H-phase AlTi2N was studied in r²SCAN, where its net magnetic moment equals 0.00 μB/atom.
Within r²SCAN, CaPa2N4 [Fd-3m] is found to have a net magnetic moment of 0.00 μB/atom.
Within r2SCAN+rVV10, CaGeN [P4/nmm] is found to have a net magnetic moment of 0.00 μB/atom.
Within r2SCAN+rVV10, AgCsIBr [Cmcm, No. 63] is found to have a net magnetic moment of 0.00 μB/atom.
Cd3Te3O8Cl2 [P21212] was studied in r2SCAN+D4, where its net magnetic moment equals 0.00 μB/atom.
AuBaLi8 [Amm2, No. 38] was studied in r2SCAN+rVV10, where its net magnetic moment equals 0.00 μB/atom.
NbCaNaS4 [Pnma, No. 62] was studied in r2SCAN+rVV10, where its net magnetic moment equals 0.00 μB/atom.
InTe (indium(II) telluride) [P6_3/mmc, No. 194] was studied in LDA, where its net magnetic moment equals 0.00 μB/atom.